[r²SCAN+D3(BJ)] Rb2LiTiCl6 (space group P-3m1), neutral Rb self-interstitial, 30-atom supercell, elemental reference states (remark: doubtful: it includes the strain energy of another functional's geometry): E_form = -0.5 eV
[TM] PbCd2Se3 (space group C2/c), (010) surface, 12.3 Å film: electron affinity (EA) = 3.9 eV
[DFT (r2SCAN)] Mg3HgSe4 (space group P-43m), Sb substituting for Se, 1 in 16: substitution energy E_sub = 3.2 eV
[DFT (PBEsol)] ScAgGe (space group P-62m): atomic volume = 18 Å3/atom
[TM] AuIn3(1 0 0) (space group Pmmn), film 10.4 angstroms in thickness: work function = 4.0 eV
[optPBE-vdW] K3Ba6Bi2SbO3 (space group C2/m) (remark: doubtful: it includes the strain energy of another functional's geometry): ΔH_mix relative to KBa2BiO (P4/mmm) and KBa2SbO (P4/mmm) = 0.374 meV atom⁻¹
[DFT (PBEsol)] VPd2Cu(1 1 0) (space group P4/mmm), film 7.7 angstroms in thickness: density of electronic states g(E) within roughly 0.2 eV on either side of the Fermi level = 0.915 states/eV per atom
[vdW-DF] L12 NbIr3, Mg at the Ir position, 8.33% Mg doping: density of electronic states g(E) within roughly 0.4 eV on either side of the Fermi level = 0.538 states/eV per atom
[vdW-DF3-opt2] YCo2Si2(1 0 0) (space group I4/mmm), film 7.7 angstroms in thickness: calculated band gap Eg = 0.0 eV
[DFT (PBEsol)] Sc4ZnC2Bi (space group P-6m2) (remark: without LO-TO splitting): ω_max(Γ) = 497 cm-1
[MACE-MPA-0 (machine-learned potential)] NiSnO3 (space group R-3): atomic volume = 11 Å3/atom
[r²SCAN+D4] GaAl3BAs5 (space group R3m), (11-20) surface, 5.8 Å film: valence band maximum below the vacuum level = 4.9 eV
[hybrid DFT (HSE06)] YFeB(1 0 0) (space group P4/nmm), film 7.0 angstroms in thickness: magnetization M = 0.8 μB per atom
[DFT (PBEsol)] PbSn3TeSe3 (space group Amm2): formation energy = -0.4 eV per atom
[DFT (r2SCAN)] TiCrC(11-20) (space group R3m), film 8.9 angstroms in thickness: work function = 3.3 eV
[SevenNet-0 (machine-learned potential)] PdCo2NiGe2(11-20) (space group P3m1), film 4.0 angstroms in thickness: γ_surf = 1.3 J/m²
[optB88-vdW] baddeleyite (ZrO2), (1 1 0)-oriented surface, film 3.6 angstroms in thickness (remark: doubtful: it includes the strain energy of another functional's geometry): γ_surf = 1.3 J/m² [lab value: ZrO2 (monoclinic, P21/c): mean surface energy = 1.9 J/m² (surface enthalpy, derived from experimental data)]
[SevenNet-l3i5+D3(BJ) (machine-learned potential)] Al2Sn4O11 (space group P-1): formation energy = -2.0 eV per atom
[r²SCAN0] In2Al2N3P (space group Pm), neutral In vacancy (next to 2 N and 2 P), biaxial ε∥ = -2.4%, (001) plane in the ordered lattice's basis, cell size 32 atoms (remark: doubtful): calculated maximum gap around the Fermi energy = 2.121 eV
[GW (G₀W₀@r²SCAN)] HgTeSe2 (space group C2/m), sheet, 3 layers: calculated band gap Eg = 1.5 eV
[DFT (PBEsol)] SrPdF6 (space group R-3), neutral Pd vacancy, 32-atom cell, from the pure elements: E_form = 10.5 eV
[DFT (r2SCAN)] HfW2RuO8 (space group Cmm2), Cl at the O position (site 1 of 4), 1/16 substitution: density of electronic states g(E) within roughly 0.4 eV on either side of the Fermi level = 0.376 states/eV per atom
[r²SCAN+rVV10] Y2MnSnO6 (space group R3), Pb at the Y position (site 2 of 2), 1/8 substitution: net spin magnetic moment per cell = 19 μ_B, highest spin magnetic moment among all atomic sites = 4.269 μ_B
[hybrid DFT (HSE06)] V2TaNbO8 (space group Immm), (010) surface, 9.8 Å film (remark: doubtful: it includes the strain energy of another functional's geometry): γ_surf = 1.4 J/m²
[PET-OMat-S (machine-learned potential)] Fe2ZnAl (space group I4/mmm), neutral Fe vacancy, 36-atom supercell, elemental reference states: E_form = 1.2 eV
[mBEEF] In2Ga8P5Sb5 (space group Cm), neutral P-on-In antisite (next to 2 P and 2 Sb), 40-atom supercell, elemental reference states (remark: doubtful: it includes the strain energy of another functional's geometry): E_form = 2.1 eV
[HISS] ScFe4Al8 (space group I4/mmm), neutral Al vacancy (14-fold site), 26-atom supercell: density of electronic states g(E) within roughly 0.4 eV on either side of the Fermi level = 0.293 states/eV per atom, electron spin polarization in an energy window around EF = -13.49 %, net spin magnetic moment per cell = 19.31 μ_B, highest spin magnetic moment among all atomic sites = 2.725 μ_B
[DFT (PBEsol)] Co2PtNi8 (space group C2/m): smallest interatomic separation = 2.413 Å
[hybrid DFT (HSE06)] Nb3Ru5B2 (space group P4/mbm), P substituting for B, 1 in 8 (remark: doubtful): substitution energy E_sub = 0.7 eV
[DFT (r2SCAN)] Sc3Pt4In (space group R-3m): formation energy = -1.2 eV per atom
[hybrid DFT (HSE06)] MoSiC2 (space group P1): density of electronic states g(E) within roughly 0.4 eV on either side of the Fermi level = 0.235 states/eV per atom
[BEEF-vdW] Cs2CdTiO4 (space group I-4): median photon energy hν for optical transitions = 7.405 eV